DFT results

r²SCAN run on HfZr4TiN6 (hafnium zirconium titanium nitride) (Cm) finished: ΔEf = -1.86 eV atom⁻¹
r²SCAN run on quartz (silica) (P3_221) (remark: doubtful: it includes the strain energy of another functional's geometry) finished: ΔEf = -2.93 eV atom⁻¹; vs experimental value: formation enthalpy = -910.9 kJ/mol, or -3.147 eV/atom (low quartz (α-quartz), 298 K)